Calculated properties

We ran rev-vdW-DF2 on neutral V_Hf in HfZrNi4 in F-43m (24-atom host supercell) and found that its DOS near E_F (about ±0.4 eV) is 0.859 states/eV per atom.

We ran HSE06+D3(BJ) on neutral V_Se (site 4 of 4) in Pt5Se8Te2 in P-3m1 (45-atom host supercell) and found that its DOS near E_F (about ±0.4 eV) is 0.243 states/eV per atom.

When neutral V_Ti (site 1 of 2) in Ti4CuGaN2 in P-6m2 (32-atom host supercell) is calculated with rMS-RPBEl, the DOS near E_F (about ±0.4 eV) is 0.550 states/eV per atom.

We ran hybrid DFT (HSE06) on neutral C_i in Fe5Al2 in R-3m (28-atom host supercell) and found that its DOS near E_F (about ±0.4 eV) is 0.280 states/eV per atom, its spin polarization P close to the Fermi level is -18.22 %, its total spin magnetic moment of the cell is 51.86 μB and its maximum spin magnetic moment on a single atom is 2.970 μB.

When neutral C_i in Si3CGe2 in Imm2 (30-atom host supercell) is calculated with DFT (r2SCAN), the DOS near E_F (about ±0.4 eV) is 0.089 states/eV per atom.

When neutral Zr_Ti in ZrTi3C2 in P-3m1 (36-atom host supercell) is calculated with DFT (PBEsol), the DOS near E_F (about ±0.4 eV) is 0.851 states/eV per atom.

When Mn_Ni in Ta3NiS6 in P6_322 (site fraction 1/4) is calculated with hybrid DFT (HSE06) (remark: doubtful: the cell isn't fully relaxed), the DOS near E_F (about ±0.4 eV) is 0.244 states/eV per atom, the spin polarization P close to the Fermi level is 34.82 %, the total spin magnetic moment of the cell is 8.477 μB and the maximum spin magnetic moment on a single atom is 4.044 μB.

We ran r2SCAN+D3(BJ)-ATM+SOC on In_Mg in Ca4MgAu in F-43m (site fraction 1/4) and found that its DOS near E_F (about ±0.4 eV) is 0.803 states/eV per atom.

We ran hybrid DFT (HSE06) on Mn substituting for Ti (site 1 of 2) in Ti3Pt2PdZn2Al in Amm2 (11.1% Mn) (remark: doubtful: the cells may be in different spin or electronic states, so their differences needn't come from the stated change) and found that its DOS near E_F (about ±0.4 eV) is 0.341 states/eV per atom.

When Pt substituting for Ir in Nb3Ir in Pm-3n (25% Pt) is calculated with hybrid DFT (HSE06), the DOS near E_F (about ±0.4 eV) is 0.589 states/eV per atom.

We ran hybrid DFT (HSE06) on ScHfCu in I4mm and found that its DOS near E_F (about ±0.4 eV) is 0.884 states/eV per atom.

When Zr_Ta (8-fold site) in Ta2NbW4 in Cm (site fraction 1/8) is calculated with DFT (r2SCAN), the DOS near E_F (about ±0.4 eV) is 0.687 states/eV per atom.